compound & system & functional & remark & result \\
\hline
adsorbate-free TiN(100) & one impact of a neutral 50 eV Ar atom, incident at 75° from the normal, on a line that passes 1.24 Å from N at the top and 1.97 Å from Ti 0.2 Å below the top, slab at 0 K, depths below the host's highest atom, negative above it & r2SCAN molecular dynamics & one trajectory, not a mean & increase in potential energy at t = 153.2 fs 2.56 eV; increase in potential energy at t = 194.8 fs 2.67 eV \\
gaseous Mg(tBu)2⁺ & doublet, cation of: bis(tert-butyl)magnesium & ωB97X-D3(BJ) & - & stockholder (Hirshfeld) charge on Mg 0.69 e; least positive Hirshfeld charge on one tert-butyl ligand -0.01 e; most positive Hirshfeld charge on one tert-butyl ligand 0.33 e; net Hirshfeld spin population at the Mg site 0.00; lowest Hirshfeld spin population on one tert-butyl ligand 0.24; highest Hirshfeld spin population on one tert-butyl ligand 0.76 \\